With r²SCAN, we obtain for O on As's site at the B core of the 90° Shockley partial in BAs [F-43m] (Burgers vector 1/6⟨112⟩, line along ⟨110⟩, glide plane (111), core structure: glide set, with the double-period reconstruction, one defect per 13.5 Å of line) (remark: not checked against measurements) a (+1/0) transition level above the bulk valence band maximum for the defect in bulk material of 0.07 eV and a (0/-1) transition level above the bulk valence band maximum for the defect in bulk material of 0.67 eV. With r²SCAN, we obtain for Mg substituting for Al at the Al core of a 30° Shockley partial in aluminium antimonide [F-43m, No. 216] (Burgers vector 1/6⟨112⟩, line along ⟨110⟩, glide plane (111), core structure: glide set, with its core atoms paired along the line, one defect per 17.5 Å of line) (remark: not checked against measurements; includes the potential of a charged line, which depends on the cell) a Fermi level above the bulk VBM at which the defect at the core changes between charge states +1 and -1 of 0.47 eV. Calculations on Ca_Ga at an (a+c)-type threading mixed dislocation in gallium(III) nitride [P63mc, No. 186] (1/3⟨11-23⟩(1-100) slip system, dislocation line along [0001], lowest-energy core configuration found, 1 defect per 10.4 Å of dislocation length) with r²SCAN (remark: not checked against measurements) yield a Fermi level above the bulk VBM at which the defect at the core changes between charge states 0 and -1 of 0.91 eV and a (0/-1) transition level above the bulk valence band maximum for the defect in bulk material of 0.14 eV. With HSE06 on r2SCAN geometries, we obtain for the carbon vacancy in the carbon core of the 90° basal Shockley partial dislocation in carborundum [P63mc, No. 186] (4H polytype, Burgers vector 1/3⟨1-100⟩, line along ⟨11-20⟩, glide plane (0001), core structure: glide set, with the single-period reconstruction, one defect per 12.3 Å of line) (remark: not checked against measurements) a (-1/-2) transition level above the bulk valence band maximum for the defect in bulk material of 2.74 eV.